DFT results

HSE06 gives Ti vacancy in tetragonal SrTiO3 (space group I4/mcm) (remark: sensitive to the host's soft mode; the perfect host can distort, which the reference lacks; the host may rearrange around v_Ti(0); v_Ti can rearrange into a lower defect) a metastable E(0/-) - E_VBM of 1.36 eV and a metastable E_CBM - E(0/-) of 2.02 eV. r²SCAN predicts that a random alloy of Ti2.5V2.5Se4 (space group I4/m) has a ΔEf of -1.00 eV/atom. r²SCAN gives the (1 0 1) surface of H7K2O9P3 (space group P-1, No. 2) (outermost layer H (out of HO), subsurface O, H, HO, P, O (out of HO) and P) a H surface-atom displacement along the outward normal, referenced to the slab center of -1.20 angstrom. r²SCAN gives the (010) surface of Sc5SbS4 (space group Immm) (ending in Sc5SbS4 over Sc5SbS4) a γ_surf of 0.52 J/m². r²SCAN+rVV10 predicts that the (130) surface of SrLaAuTe2S (space group Cmcm) (ending in Au over S, from the bulk band edges) has a CBM depth below vacuum of 3.43 eV. r²SCAN predicts that the (1 0 0) surface of MoNb5Sn2 (space group P-4m2, No. 115) (outermost layer half a plane of NbMoSn, subsurface Nb) has a γ_surf of 2.28 J/m². r²SCAN gives the (01-12) surface of Ba3In4O9 (space group R32, No. 155) (outermost layer half a plane of BaO, subsurface O) a γ_surf of 0.81 J/m². HSE06 predicts that the (0 0 1) surface of Al2MgSe3Te (space group P1, No. 1) (outermost layer half a plane of Al, subsurface 2 Se, from the bulk band edges) has an ionization potential of 6.49 eV. HSE06 predicts that the (1 1 -1) surface of GaS9Y5 (space group P-1, No. 2) (outermost layer Y5S9, subsurface 2 Ga, from the bulk band edges) has an ionization potential of 6.17 eV. r²SCAN predicts that the (0 0 1) surface of ErFe2Si2 (space group I4/mmm, No. 139) (outermost layer Er, subsurface Si and, on the other side, outermost layer Si, subsurface 2 Fe) has a surface energy γ̄ (mean of top and bottom surfaces) of 2.05 J/m² and a half the trace of the mean surface stress tensor (tensile positive) of 0.6 N/m. HSE06 gives germanium-site chromium in hexagonal GeO2 a FWHM at 300 K of the luminescence from electron capture by a centre of charge +1 of 0.81 eV. HSE06 predicts that ordered WTe0.5Se1.5 (space group Pm, No. 6) has a calculated band gap of the monolayer of 0.31 eV. HSE06 predicts that copper-site magnesium in Al2Cu2STe3 (space group C2, No. 5) has an E(+/-) - E_VBM of 1.86 eV and an E_CBM - E(+/-) of 0.20 eV. HSE06 predicts that the (1 1 0) surface of BaO6PbSi2 (space group Cmcm, No. 63) (outermost layer Pb, subsurface 2 O, from the bulk band edges) has an ionization potential of 6.48 eV. r²SCAN+rVV10 with HSE06 band edges predicts that mercury-site lanthanum in CsHgLiTe2 (space group I-4m2, No. 119) (growth conditions most conducive to defect formation) has a formation energy (EF = Eg/2) of 1.34 eV. r²SCAN+rVV10 with HSE06 band edges gives Mg on Sc's site in BiScS3 (space group P21/m) (in the growth that favours it most) a formation energy at the VBM for charge state +1 of 1.43 eV, a formation energy at the VBM for charge state 0 of 1.09 eV and a formation energy at the VBM for charge state -1 of 1.10 eV. r²SCAN predicts that the (0 0 1) surface of B4Dy4F2O11 (space group C2/c, No. 15) (outermost layer B, subsurface O and O) has a γ_surf of 0.89 J/m². r²SCAN with HSE06 band edges predicts that germanium-site aluminum in BGeLaO5 stillwellite (space group P3_1, No. 144) (remark: further charges may be stable) has a N_unpaired (q = 0) of 1 and a N_unpaired (q = -1) of 0.00. r²SCAN predicts that the (11-20) surface of Bi6NbO12 (space group R-3, No. 148) (outermost layer Bi, subsurface O and O) has a γ_surf of 0.33 J/m². HSE06 predicts that gallium-site magnesium complexed with arsenic on the gallium site in ZB AsGa (remark: shallow levels aren't counted) has a highest stable q of 1 e and a lowest stable net charge of -1 e. DD-RSH-CAM gives an oxygen monovacancy in CdMg6O8Zn (space group P4/mmm, No. 123) (2f site at (0, 0.5, 0)) (remark: further charges may be stable) an E(2+/+) - E_VBM of 1.71 eV, an E_CBM - E(2+/+) of 2.89 eV, an E(+/0) - E_VBM of 2.02 eV and an E_CBM - E(+/0) of 2.58 eV. r²SCAN gives a self-trapped hole in PbTiO3 (space group C2/c) a self-trapping energy EST of 0.37 eV, a level position above the VBM of 1.21 eV and an energy cost of the lattice distortion of 0.84 eV. HSE06 predicts that a lithium interstitial defect complexed with silicon-site hafnium in low quartz (O2Si) has a total magnetic moment in charge state +1 of 0 μB. r²SCAN+rVV10 predicts that electron self-trapping in beta-O3TeTl2 (remark: no self-trapped carrier was found) has a self-trapping energy EST of 0.00 eV. r²SCAN gives a random solid solution of Mg0.5Cd0.5SiAs2 (space group I-42d, No. 122) an average volume per atom of 23.7 Å^3/atom. r²SCAN gives the (2 0 -1) surface of Cu2O10P2U (space group C2/m, No. 12) (outermost layer O, subsurface P, 2 O and O, from the bulk band edges) an ionization potential of 10.08 eV. r²SCAN predicts that the (100) surface of YSi (space group P21/m) (ending in half a plane of Si over Y, YSi, Y, Si, Si, Y, half a plane of Si and Y2Si) has a half the trace of the surface stress tensor (tensile positive) of 0.8 N/m. HSE06 gives a random alloy of Mg0.25Mn0.75V2O4 (space group I41/a) a calculated Eg of 2.53 eV. r²SCAN with HSE06 band edges predicts that a copper monovacancy in Cu2MoO4 (space group Fddd, No. 70) (remark: further charges may be stable) has a ZPL position for electron capture by a center of charge 0 of 1.94 eV, a structural relaxation energy after a defect of charge 0 captures an electron of 0.19 eV, a mean phonon energy ħω for electron capture at q = 0 of 77 meV, a classical barrier for nonradiative electron capture in the 0 charge state of 3.89 eV, a free-to-bound emission peak (radiative electron capture, initial q = 0) of 1.74 eV and a FWHM at 300 K of the luminescence from electron capture by a centre of charge 0 of 0.30 eV. r²SCAN gives a random solid solution of Zr0.267Sc0.733N (space group Fm-3m, No. 225) (remark: Its Zr was calculated without spin, though such an ion may have a moment. In our three tests the state with spin was the lower, so these values may be a wrong state's) an average volume per atom of 11.5 Å^3/atom. r²SCAN predicts that the (1 0 0) surface of Co4FeMn3 (space group P4/mmm, No. 123) (outermost layer 4 Co, subsurface Mn3Fe) has an electron work function of 3.96 eV. r²SCAN+rVV10 gives AlAu2Ba6 (space group Fmmm, No. 69) an E_exfol of 43.0 meV Å⁻², an E_exf per atom of 237 meV/atom, a single-layer electronic density of states at the Fermi energy of 0.85 per eV per atom, a monolayer WF of 2.78 eV and a single-layer total magnetization of 1.73 μB per formula unit.